Computed values

Formula, Symmetry, Functional, Elastic constant C11 [GPa], Elastic constant C12 [GPa], Elastic constant C13 [GPa], Elastic constant C33 [GPa], Elastic constant C44 [GPa]
Ba2BN2Cl, R-3m, PET-OMAD-S (machine-learned potential), 72.16, 37.28, 29.16, 54.56, -1.56